compound, system, method, remark, ΔEB(N 1s) relative to N bound to 2 C and Ti in TDMAT vapor [eV]
unpassivated silicon (100) in the p(2×2) tilted-dimer structure, "N atom (in C2H6N; bonded to 2 C, and to Si of the surface) of the adsorbed product of the step Ti(NMe2)4 → Ti(NMe2)3* + NMe2*, coverage 0.85 per nm²", HSE06 ΔSCF on r2SCAN+rVV10 geometries, not checked against measurements; the product may have lower forms, 0.41